Computed values

Compound; Space group; Functional; Result
monoclinic C₄H₈Br₂CuN₂O₄; C2/c; r²SCAN+rVV10; "dE_g/dP -14.1 meV/GPa; calculated volumetric deformation potential of the energy gap 0.31 eV; calculated aV (lowest direct gap) 0.30 eV; slope of ln(magnetic moment) vs. ln(volume) 0.10; bulk modulus B 21.9 GPa"
orthorhombic Y₆In₅Ga; Cmmm; r²SCAN; "average Bader charge of Y 1.41 e; average Bader charge of In -1.39 e; average Bader charge of Ga -1.49 e"
cubic TiCoRuSn; F-43m; r²SCAN; "reflectivity at 450 nm 57 %; reflectivity at 550 nm 53 %; reflectivity at 633 nm 44 %; reflectivity at 650 nm 43 %"
monoclinic Fe₂Pt₆Au; C2/m; r²SCAN; "iron electric field gradient (Vzz) -1.55 ×10²¹ V/m²; Fe quadrupolar asymmetry parameter ηQ 0.02"
InRhI6; C2; r²SCAN+rVV10; volume 36.0 Å³ per atom
tetragonal La₂YGe₂; P4/mbm; r²SCAN; "La 5d partial density of states at the Fermi level per eV per La atom 0.18; La 4f partial density of states at the Fermi level per eV per La atom 0.051; Y 4d partial density of states at the Fermi level per eV per Y atom 0.37; Ge 4s partial density of states at the Fermi level per eV per Ge atom 0.002; Ge 4p partial density of states at the Fermi level per eV per Ge atom 0.19"
cubic YbAs; Fm-3m; r²SCAN; "CIE 1976 lightness 60; CIELAB red-green coordinate a* -2; b* 1; CIE 1976 a,b chroma 3"
triclinic Ag₂CrBr₆; P-1; r²SCAN+U+rVV10; "average Bader charge of Ag 0.60 e; average Bader charge of Cr 1.49 e; average Bader charge of Br -0.45 e"